Relaxed structures from a DFT study of interstitial H near the interface of SiO2 on Si(001) (model 2)

They can include metastable forms and reference structures, such as a clean host or a free molecule. Learned potentials proposed many of the starting structures, and made any amorphous part.

A periodic cell (H7O84Si167, charge +1), relaxed in r2SCAN:
258
Lattice="12.1738 0 0 0 12.1738 0 0.0833 -0.0539 29.9199" pbc="T T T"
H 12.111 8.187 0.064
Si 9.056 6.965 0.226
Si 7.014 10.753 0.554
Si 4.08 5.249 0.669
O 7.836 7.946 0.677
Si 0.92 0.411 0.816
O 8.586 5.588 0.936
H 3.513 1.236 1.123
Si 10.037 3.012 1.087
O 3.823 6.798 1.06
Si 11.151 7.766 1.101
O 2.029 11.429 1.149
Si 4.898 1.765 1.224
Si 12.171 4.104 1.232
Si 10.894 11.65 1.261
O 2.964 9.107 1.892
Si 7.296 8.852 1.952
Si 6.131 0.062 2.221
Si 8.713 4.597 2.233
Si 1.113 2.34 2.297
Si 4.717 3.765 2.372
Si 3.514 7.655 2.415
Si 9.9 1.157 2.481
Si 12.033 6.077 2.472
Si 10.976 9.666 2.472
Si 2.495 10.572 2.461
Si 6.716 4.285 3.536
Si 5.563 8.007 3.506
Si 7.911 0.675 3.641
Si 9.012 9.203 3.628
Si 4.334 11.508 3.618
Si 2.934 3.015 3.679
Si 1.772 6.688 3.711
Si 10.248 5.47 3.825
Si 0.615 10.238 3.833
Si 11.625 1.824 3.875
Si 6.105 6.138 4.898
Si 3.655 1.176 4.975
Si 7.286 2.492 4.993
Si 9.614 7.364 5.048
Si 4.915 9.723 5.015
Si 8.47 11.009 5.023
Si 2.369 4.849 5.051
Si 0.025 12.122 5.133
Si 10.95 3.669 5.158
Si 1.197 8.445 5.17
Si 5.462 1.845 6.35
Si 4.265 5.495 6.308
Si 1.871 0.583 6.418
Si 9.088 3.055 6.427
Si 7.83 6.722 6.406
Si 11.475 7.908 6.435
Si 3.077 9.113 6.4
Si 6.678 10.375 6.403
Si 10.311 11.561 6.408
Si 0.593 4.29 6.486
Si 6.066 0.026 7.737
Si 4.855 3.676 7.715
Si 3.65 7.291 7.739
Si 9.713 1.217 7.764
Si 1.228 2.42 7.77
Si 8.474 4.895 7.767
Si 12.118 6.111 7.817
Si 7.253 8.551 7.769
Si 10.913 9.751 7.783
Si 2.459 10.939 7.772
Si 7.89 0.607 9.105
Si 11.563 1.804 9.116
Si 3.041 3.062 9.117
Si 6.657 4.273 9.123
Si 1.807 6.742 9.121
Si 5.429 7.943 9.122
Si 9.081 9.148 9.124
Si 0.599 10.357 9.114
Si 4.262 11.595 9.124
Si 10.294 5.49 9.153
Si 12.177 -0.013 10.507
Si 3.637 1.229 10.496
Si 7.25 2.409 10.459
Si 10.922 3.628 10.458
Si 2.418 4.904 10.455
Si 6.058 6.129 10.463
Si 9.701 7.348 10.489
Si 1.201 8.563 10.51
Si 4.837 9.777 10.49
Si 8.501 10.977 10.489
Si 9.088 2.976 11.787
Si 0.579 4.285 11.784
Si 4.242 5.52 11.821
Si 7.866 6.77 11.825
Si 6.662 10.405 11.829
Si 1.832 0.595 11.885
Si 5.445 1.828 11.875
Si 11.518 7.977 11.858
Si 3.015 9.215 11.879
Si 10.348 11.53 11.862
Si 8.436 4.846 13.027
Si 1.224 2.483 13.14
Si 12.098 6.104 13.128
Si 9.699 1.164 13.192
Si 4.859 3.7 13.188
Si 3.659 7.366 13.16
Si 7.325 8.641 13.198
Si 5.995 -0.017 13.257
Si 10.963 9.761 13.333
Si 2.407 10.976 13.364
Si 11.575 1.847 14.447
Si 10.194 5.451 14.387
Si 1.761 6.787 14.409
Si 3.034 3.093 14.524
Si 6.719 4.294 14.511
Si 5.503 8.021 14.508
Si 7.858 0.52 14.554
Si 9.106 9.193 14.689
Si 0.584 10.381 14.793
Si 4.235 11.553 14.77
Si 10.871 3.653 15.745
Si 2.499 5.028 15.748
Si 7.391 2.435 15.792
Si 6.357 6.251 15.771
Si 9.38 7.13 15.812
Si 12.122 0.198 16.012
Si 3.65 1.355 15.985
Si 1.129 8.389 16.038
Si 4.846 9.63 16.134
Si 8.457 11.004 16.132
O 7.863 6.684 16.423
Si 0.364 4.91 16.772
Si 4.232 6.135 16.973
Si 11.512 7.074 17.017
Si 10.081 0.244 17.226
Si 5.584 2.043 17.179
Si 9.299 2.557 17.173
Si 3.21 8.282 17.323
Si 1.765 0.986 17.359
Si 6.724 10.061 17.571
O 5.454 3.465 17.967
O 5.964 0.966 18.328
H 2.144 12.071 18.293
O 0.481 4.14 18.4
O 8.998 3.266 18.645
Si 4.407 4.521 18.592
O 11.341 7.267 18.647
O 10.742 9.831 18.668
Si 1.651 2.891 18.829
O 3.021 3.694 18.812
O 3.046 8.508 18.946
H 11.845 4.102 18.95
Si 5.981 11.708 19.068
Si 10.676 11.37 19.207
Si 7.348 8.501 19.345
O 8.922 8.049 19.36
Si 10.495 8.414 19.417
O 6.392 7.173 19.479
O 4.489 11.429 19.657
O 12.14 11.784 19.802
O 4.958 4.995 20.028
Si 9.182 3.082 20.246
O 6.99 11.839 20.326
O 1.196 2.736 20.358
O 10.812 3.06 20.443
O 9.596 11.429 20.423
Si 5.531 6.385 20.626
Si 3.039 8.301 20.559
H 7.111 9.274 20.586
O 8.607 1.681 20.759
O 2.314 0.029 20.943
O 11.131 8.542 20.885
Si 8.358 0.109 21.043
O 4.247 7.305 21.025
O 1.579 7.782 21.028
Si 3.659 11.28 21.039
O 8.486 4.28 21.08
Si 0.723 12.035 21.221
O 3.266 9.734 21.251
Si 12.101 2.662 21.365
Si 0.115 7.783 21.732
O 6.511 5.916 21.834
O 11.8 6.236 21.797
O 12.164 1.148 21.911
O 0.58 10.796 22.21
Si 7.457 4.672 22.298
O 4.595 11.711 22.268
H 8.261 12.044 22.479
O 12.176 3.709 22.56
O 6.611 3.339 22.685
Si 12.012 5.24 23.048
O 0.104 8.505 23.192
Si 12.203 10.092 23.547
O 8.27 5.124 23.624
O 1.187 5.739 23.749
Si 4.613 0.001 23.814
O 4.983 1.567 23.799
O 10.702 10.653 23.787
Si 6.166 2.614 24.076
O 10.811 5.384 24.094
O 3.141 11.896 24.426
Si 9.455 4.761 24.675
O 5.715 11.396 24.68
O 7.414 1.831 24.764
O 9.652 3.15 24.759
O 0.978 10.437 24.816
O 8.211 10.638 24.801
O 5.601 6.365 24.93
O 3.276 5.134 25.011
O 6.334 8.875 24.976
Si 9.745 11.056 25.034
O 5.593 3.753 25.057
O 9.729 0.504 25.213
Si 1.702 5.362 25.223
Si 8.898 1.883 25.43
Si 6.738 10.382 25.389
Si 4.793 5.076 25.483
Si 2.377 10.939 25.479
O 0.995 3.951 25.636
Si 6.044 7.588 25.891
O 3.307 9.677 25.878
O 9.198 5.414 26.127
O 1.344 6.593 26.217
O 10.32 10.144 26.232
O 2.905 2.409 26.628
O 7.367 7.206 26.734
O 0.438 1.529 26.821
Si 1.369 2.88 26.803
O 4.852 7.892 26.94
O 2.115 11.711 26.868
O 8.772 2.192 27.008
O 6.688 10.522 27.017
O 4.777 5.15 27.097
H 3.619 2.654 27.227
Si 8.274 6.005 27.316
Si 3.728 8.984 27.293
O 12.023 8.475 27.495
Si 1.104 7.413 27.601
Si 11.126 9.843 27.589
Si 0.888 0.203 27.675
O 7.324 4.789 27.826
O 11.993 11.184 27.875
O 2.426 8.291 27.952
O 5.42 2.912 28.091
O 1.1 3.669 28.171
Si 5.776 4.5 28.172
O 5.488 0.286 28.269
O 4.41 10.049 28.317
Si 5.824 10.861 28.377
O 9.277 0.132 28.493
Si 8.87 1.701 28.53
O 9.151 6.608 28.539
O 0.907 6.266 28.742
O 9.994 9.763 28.773
Si 5.853 1.664 29.047
O 1.27 0.728 29.163
O 7.449 1.804 29.288
Si 1.288 4.774 29.313
O 9.864 2.638 29.396
O 5.465 5.135 29.615
Si 9.382 11.078 29.587
O 2.864 4.704 29.748

A periodic cell (H7O84Si167, charge +1), relaxed in r2SCAN:
258
Lattice="12.1738 0 0 0 12.1738 0 0.0833 -0.0539 29.9199" pbc="T T T"
H 12.112 8.188 0.062
Si 9.06 6.951 0.217
Si 7.023 10.749 0.547
Si 4.09 5.243 0.672
O 7.843 7.94 0.659
Si 0.925 0.412 0.823
O 8.589 5.582 0.94
H 3.519 1.226 1.119
Si 10.053 3.01 1.094
O 3.842 6.794 1.057
Si 11.155 7.756 1.096
O 2.035 11.423 1.138
Si 4.904 1.757 1.222
Si 0.015 4.094 1.225
Si 10.901 11.645 1.26
Si 7.307 8.841 1.941
O 2.975 9.097 1.884
Si 6.139 0.052 2.216
Si 8.724 4.588 2.236
Si 1.125 2.333 2.304
Si 4.727 3.755 2.373
Si 3.527 7.647 2.413
Si 2.503 10.563 2.45
Si 9.912 1.15 2.484
Si 12.046 6.066 2.466
Si 10.983 9.655 2.466
Si 6.729 4.266 3.535
Si 5.577 7.993 3.502
Si 7.922 0.657 3.638
Si 9.023 9.183 3.621
Si 4.344 11.491 3.613
Si 2.949 2.999 3.683
Si 1.786 6.671 3.706
Si 10.265 5.452 3.823
Si 0.628 10.219 3.826
Si 11.638 1.807 3.878
Si 6.12 6.12 4.894
Si 3.67 1.156 4.976
Si 7.3 2.472 4.991
Si 9.63 7.344 5.044
Si 4.929 9.706 5.012
Si 8.483 10.987 5.017
Si 2.383 4.833 5.052
Si 0.041 12.1 5.129
Si 10.964 3.65 5.16
Si 1.212 8.426 5.167
Si 5.48 1.82 6.349
Si 4.284 5.47 6.307
Si 1.888 0.554 6.417
Si 9.104 3.025 6.426
Si 7.847 6.694 6.402
Si 11.492 7.879 6.431
Si 3.095 9.085 6.4
Si 6.695 10.35 6.402
Si 10.327 11.53 6.402
Si 0.61 4.262 6.486
Si 6.09 0.002 7.735
Si 4.874 3.648 7.714
Si 3.673 7.262 7.742
Si 9.732 1.183 7.76
Si 1.244 2.388 7.77
Si 8.492 4.864 7.763
Si 12.135 6.081 7.815
Si 7.27 8.52 7.765
Si 10.928 9.719 7.78
Si 2.478 10.909 7.772
Si 7.915 0.569 9.108
Si 11.579 1.765 9.116
Si 3.062 3.023 9.114
Si 6.681 4.237 9.123
Si 1.828 6.703 9.117
Si 5.457 7.906 9.129
Si 9.099 9.107 9.123
Si 0.615 10.32 9.109
Si 4.289 11.56 9.116
Si 10.312 5.449 9.15
Si 3.662 1.187 10.49
Si 7.284 2.375 10.46
Si 10.938 3.586 10.459
Si 2.438 4.862 10.451
Si 6.091 6.087 10.472
Si 9.719 7.303 10.486
Si 1.223 8.524 10.5
Si 4.87 9.748 10.487
Si 8.517 10.931 10.49
Si 12.189 12.118 10.506
Si 9.112 2.944 11.807
Si 0.598 4.236 11.779
Si 4.266 5.469 11.814
Si 7.903 6.715 11.847
Si 11.542 7.924 11.843
Si 6.691 10.351 11.849
Si 1.854 0.543 11.872
Si 5.481 1.774 11.86
Si 3.042 9.18 11.857
Si 10.359 11.48 11.865
Si 1.245 2.424 13.125
Si 8.488 4.806 13.084
Si 12.123 6.057 13.118
Si 3.691 7.334 13.128
Si 9.701 1.111 13.198
Si 4.903 3.639 13.166
Si 7.354 8.58 13.223
Si 10.977 9.698 13.319
Si 6.022 12.114 13.266
Si 2.421 10.923 13.355
Si 11.596 1.765 14.426
Si 10.264 5.417 14.443
Si 1.799 6.751 14.359
Si 3.079 3.017 14.485
Si 6.734 4.245 14.528
Si 5.518 7.941 14.509
Si 7.866 0.491 14.593
Si 9.146 9.134 14.709
Si 0.592 10.305 14.775
Si 4.253 11.485 14.758
Si 2.587 4.995 15.636
Si 10.948 3.572 15.732
Si 7.388 2.414 15.849
Si 6.357 6.182 15.813
Si 9.406 7.077 15.88
Si 12.121 0.113 16.002
Si 3.659 1.281 15.975
Si 1.148 8.307 16.007
Si 4.859 9.552 16.111
Si 8.49 10.955 16.146
O 7.87 6.623 16.442
Si 0.632 4.47 16.803
Si 4.232 6.02 17.032
Si 10.088 0.26 17.24
Si 5.568 1.953 17.217
Si 9.342 2.586 17.17
Si 11.48 7.204 17.17
Si 1.769 0.837 17.345
Si 3.219 8.211 17.295
Si 6.759 9.92 17.524
O 12.127 5.744 17.647
O 5.328 3.303 18.099
O 5.995 0.815 18.286
Si 1.517 3.003 18.344
H 2.17 11.927 18.271
O 9.137 3.374 18.632
O 11.303 7.934 18.605
Si 4.282 4.382 18.693
O 3.032 8.54 18.9
O 2.885 3.57 19.011
Si 6.064 11.552 19.014
O 9.938 10.124 19.103
H 12.147 4.338 19.416
Si 7.237 8.366 19.357
Si 10.517 11.612 19.373
O 6.229 7.076 19.484
O 8.796 7.846 19.484
Si 10.22 8.614 19.568
O 4.602 11.243 19.647
O 0.34 3.472 19.69
O 12.097 11.601 19.818
O 4.849 4.898 20.112
Si 8.854 3.206 20.22
O 7.138 11.646 20.232
O 7.913 1.936 20.49
Si 2.936 8.308 20.501
O 9.708 0.043 20.649
H 6.959 9.175 20.565
O 2.399 -0.037 20.728
Si 5.359 6.333 20.655
O 10.293 2.92 20.935
O 1.418 7.893 20.88
Si 8.168 0.425 21.018
O 8.204 4.491 20.95
O 4.045 7.226 20.993
O 10.955 8.706 20.996
Si 3.709 11.203 20.986
Si 0.823 12.128 21.066
Si 11.857 2.896 21.185
O 3.23 9.693 21.266
O 0.386 1.493 21.355
Si 12.203 7.962 21.71
O 11.701 6.427 21.842
O 6.293 5.987 21.938
O 4.579 11.692 22.242
O 0.088 3.912 22.328
Si 7.326 4.783 22.306
O 0.613 11.232 22.361
H 7.983 0.312 22.465
O 6.59 3.403 22.742
Si 11.994 5.362 23.01
O 0.21 8.754 23.114
O 8.258 5.225 23.556
Si 12.232 10.31 23.557
O 4.974 1.57 23.738
O 1.153 5.839 23.744
Si 4.609 0.005 23.782
O 10.693 10.755 23.782
Si 6.117 2.636 24.095
O 10.8 5.346 24.064
O 3.147 11.929 24.424
Si 9.404 4.799 24.628
O 5.712 11.402 24.65
O 9.551 3.185 24.719
O 7.34 1.85 24.823
O 8.203 10.65 24.776
O 0.953 10.561 24.884
O 3.248 5.225 24.997
O 5.624 6.349 24.964
O 6.325 8.879 24.961
Si 9.722 11.103 25.033
O 5.496 3.743 25.079
O 9.675 0.549 25.225
Si 1.67 5.419 25.21
Si 8.84 1.922 25.444
Si 6.73 10.389 25.366
Si 4.75 5.096 25.503
Si 2.387 11.009 25.509
O 0.976 3.989 25.589
Si 6.038 7.605 25.895
O 3.287 9.721 25.89
O 9.159 5.462 26.079
O 1.303 6.624 26.224
O 10.313 10.187 26.221
O 2.917 2.506 26.537
O 0.451 1.57 26.813
Si 1.373 2.927 26.762
O 7.357 7.256 26.761
O 4.826 7.909 26.918
O 2.164 11.791 26.901
O 8.775 2.243 27.021
O 6.682 10.531 26.995
O 4.722 5.158 27.118
H 3.609 2.613 27.198
Si 8.254 6.027 27.298
Si 3.717 9.009 27.293
O 12.015 8.507 27.496
Si 1.091 7.441 27.613
Si 11.129 9.882 27.573
Si 0.898 0.249 27.679
O 7.29 4.808 27.776
O 12.012 11.217 27.846
O 2.417 8.316 27.955
O 5.413 2.912 28.084
O 1.123 3.716 28.132
Si 5.754 4.504 28.162
O 5.508 0.294 28.264
O 4.417 10.059 28.318
Si 5.835 10.867 28.368
O 9.274 0.157 28.491
Si 8.872 1.727 28.536
O 9.149 6.584 28.53
O 0.914 6.289 28.754
O 10.002 9.794 28.758
Si 5.858 1.673 29.046
O 1.257 0.764 29.174
O 7.452 1.833 29.294
Si 1.299 4.79 29.305
O 9.876 2.649 29.402
O 5.476 5.123 29.618
Si 9.385 11.098 29.583
O 2.87 4.708 29.752

A periodic cell (H7O84Si167, charge +1), relaxed in r2SCAN:
258
Lattice="12.1738 0 0 0 12.1738 0 0.0833 -0.0539 29.9199" pbc="T T T"
H 12.106 8.194 0.071
Si 9.062 6.963 0.243
Si 7.023 10.758 0.548
Si 4.076 5.243 0.685
O 7.841 7.954 0.668
Si 0.928 0.414 0.82
O 8.579 5.599 0.968
H 3.523 1.226 1.121
Si 10.049 3.015 1.095
O 3.82 6.794 1.066
Si 11.157 7.764 1.112
O 2.036 11.426 1.147
Si 4.906 1.76 1.227
Si 0.01 4.101 1.236
Si 10.903 11.648 1.256
Si 7.303 8.853 1.947
O 2.969 9.1 1.893
Si 6.14 0.055 2.22
Si 8.72 4.587 2.245
Si 1.123 2.335 2.303
Si 4.721 3.755 2.381
Si 3.52 7.65 2.421
Si 9.91 1.151 2.482
Si 12.043 6.071 2.478
Si 10.982 9.665 2.474
Si 2.502 10.566 2.457
Si 6.725 4.264 3.541
Si 5.574 7.996 3.504
Si 7.922 0.657 3.639
Si 9.021 9.188 3.625
Si 4.345 11.491 3.616
Si 2.945 2.996 3.686
Si 1.784 6.672 3.714
Si 10.262 5.452 3.831
Si 0.626 10.223 3.832
Si 11.637 1.806 3.875
Si 6.119 6.121 4.894
Si 3.667 1.154 4.977
Si 7.296 2.469 4.993
Si 9.627 7.346 5.044
Si 4.927 9.706 5.015
Si 8.481 10.989 5.021
Si 2.382 4.83 5.053
Si 0.038 12.102 5.131
Si 10.963 3.647 5.159
Si 1.211 8.427 5.17
Si 5.476 1.816 6.35
Si 4.284 5.469 6.304
Si 1.886 0.553 6.417
Si 9.102 3.024 6.422
Si 7.846 6.695 6.401
Si 11.492 7.877 6.428
Si 3.093 9.085 6.402
Si 6.694 10.348 6.404
Si 10.325 11.531 6.403
Si 0.609 4.258 6.483
Si 6.083 -0.003 7.737
Si 4.875 3.648 7.71
Si 3.671 7.258 7.737
Si 9.729 1.185 7.757
Si 1.244 2.387 7.766
Si 8.491 4.862 7.756
Si 12.132 6.075 7.809
Si 7.272 8.519 7.766
Si 10.931 9.716 7.774
Si 2.472 10.909 7.772
Si 7.911 0.572 9.103
Si 11.578 1.764 9.108
Si 3.062 3.024 9.107
Si 6.682 4.235 9.116
Si 10.311 5.442 9.144
Si 1.824 6.694 9.107
Si 5.456 7.899 9.123
Si 9.108 9.103 9.116
Si 0.611 10.319 9.11
Si 4.281 11.552 9.119
Si 2.434 4.857 10.447
Si 3.661 1.19 10.481
Si 7.284 2.378 10.459
Si 10.94 3.582 10.454
Si 6.089 6.081 10.466
Si 9.72 7.294 10.479
Si 1.215 8.51 10.486
Si 4.86 9.732 10.485
Si 8.532 10.933 10.47
Si 12.183 12.123 10.503
Si 9.119 2.937 11.804
Si 0.598 4.227 11.779
Si 4.266 5.458 11.807
Si 7.901 6.708 11.836
Si 11.542 7.912 11.836
Si 6.704 10.349 11.808
Si 1.854 0.547 11.857
Si 5.477 1.777 11.853
Si 3.029 9.144 11.851
Si 10.351 11.501 11.867
Si 1.235 2.415 13.13
Si 8.501 4.804 13.07
Si 12.123 6.046 13.118
Si 3.673 7.295 13.143
Si 9.706 1.13 13.227
Si 4.883 3.635 13.171
Si 7.359 8.589 13.191
Si 6.059 12.107 13.22
Si 10.968 9.698 13.286
Si 2.42 10.91 13.307
Si 10.265 5.417 14.442
Si 1.795 6.684 14.398
Si 11.602 1.782 14.467
Si 3.066 2.985 14.499
Si 6.742 4.228 14.498
Si 5.514 7.972 14.483
Si 7.851 0.517 14.609
Si 9.132 9.162 14.68
Si 0.584 10.32 14.714
Si 4.294 11.436 14.654
Si 2.499 4.897 15.729
Si 6.419 6.203 15.714
Si 10.949 3.603 15.767
Si 9.425 7.117 15.839
Si 3.674 1.161 15.868
Si 7.36 2.444 15.887
Si 1.153 8.343 15.94
Si 12.121 0.081 16
Si 4.883 9.582 16.101
Si 8.49 10.972 16.143
O 7.885 6.647 16.404
Si 4.211 6.156 16.827
Si 0.559 4.5 17.009
Si 11.485 7.323 17.108
Si 5.484 1.902 17.162
Si 9.332 2.593 17.191
Si 10.081 0.249 17.253
Si 1.908 0.524 17.257
Si 3.191 8.308 17.269
Si 6.762 9.978 17.534
O 12.104 5.895 17.625
H 2.272 11.432 17.947
O 4.961 3.208 18.056
O 5.988 0.872 18.297
O 1.784 1.739 18.374
Si 4.644 4.69 18.473
O 11.339 8.193 18.463
H 11.519 2.119 18.554
Si 0.638 2.865 18.64
O 9.101 3.389 18.638
O 3.023 8.499 18.889
Si 6.055 11.611 19.04
Si 7.315 8.426 19.334
O 9.868 10.187 19.265
O 8.852 7.837 19.359
Si 10.503 11.67 19.422
O 6.264 7.171 19.511
Si 10.247 8.655 19.54
O 4.586 11.305 19.653
O 12.089 11.675 19.825
O 4.965 4.97 20.002
O 0.723 3.461 20.151
O 7.131 11.734 20.246
Si 8.945 3.249 20.254
Si 2.927 8.307 20.502
O 7.947 2.019 20.557
H 7.138 9.237 20.559
O 9.708 0.136 20.683
Si 5.412 6.414 20.677
O 2.365 -0.006 20.768
O 10.397 2.979 20.901
O 1.433 7.867 20.911
O 8.265 4.537 20.977
O 4.055 7.227 20.993
O 10.969 8.579 20.965
Si 3.679 11.239 20.989
Si 8.168 0.497 21.053
Si 0.786 12.129 21.133
O 3.242 9.704 21.224
Si 11.945 2.893 21.349
O 0.24 1.382 21.651
Si 12.203 7.866 21.729
O 6.317 6 21.944
O 11.74 6.323 21.863
O 4.567 11.694 22.247
Si 7.37 4.801 22.322
O 0.639 11.039 22.289
H 7.962 0.343 22.493
O 12.14 3.799 22.646
O 6.6 3.436 22.746
Si 11.986 5.332 23.108
O 0.146 8.653 23.146
Si 12.229 10.229 23.544
O 8.275 5.246 23.587
O 5.005 1.573 23.739
Si 4.615 0.011 23.785
O 1.172 5.842 23.781
O 10.71 10.743 23.775
Si 6.143 2.647 24.095
O 10.8 5.479 24.174
O 3.154 11.94 24.432
O 5.717 11.396 24.646
O 9.59 3.224 24.738
Si 9.421 4.84 24.671
O 7.382 1.87 24.803
O 8.218 10.676 24.781
O 0.97 10.514 24.853
O 3.281 5.227 25.009
O 5.661 6.351 24.982
O 6.357 8.882 24.981
Si 9.745 11.117 25.023
O 5.52 3.741 25.096
O 9.71 0.566 25.208
Si 1.704 5.424 25.235
Si 8.88 1.943 25.433
Si 6.748 10.401 25.37
Si 4.781 5.1 25.516
Si 2.385 10.997 25.493
O 1.013 3.998 25.624
Si 6.052 7.613 25.918
O 3.3 9.722 25.886
O 9.133 5.465 26.126
O 10.327 10.202 26.218
O 1.346 6.63 26.254
O 2.916 2.471 26.62
O 0.449 1.572 26.823
Si 1.377 2.927 26.794
O 7.348 7.269 26.818
O 4.821 7.912 26.919
O 2.143 11.771 26.886
O 8.791 2.243 27.015
O 6.694 10.548 26.999
O 4.743 5.167 27.131
H 3.623 2.67 27.244
Si 8.249 6.038 27.345
Si 3.719 9.019 27.294
O 12.021 8.512 27.503
Si 1.104 7.454 27.629
Si 11.131 9.885 27.575
Si 0.898 0.246 27.678
O 7.299 4.813 27.835
O 12.005 11.222 27.866
O 2.421 8.342 27.974
O 5.409 2.925 28.103
O 1.089 3.717 28.158
Si 5.758 4.513 28.189
O 5.51 0.304 28.267
O 4.426 10.07 28.316
Si 5.84 10.878 28.366
O 9.275 0.16 28.494
Si 8.878 1.732 28.531
O 9.163 6.595 28.561
O 0.922 6.304 28.775
O 9.996 9.794 28.754
Si 5.863 1.68 29.051
O 1.272 0.758 29.173
O 7.457 1.84 29.288
Si 1.291 4.799 29.318
O 9.88 2.653 29.403
O 5.467 5.133 29.642
Si 9.387 11.1 29.58
O 2.865 4.7 29.758
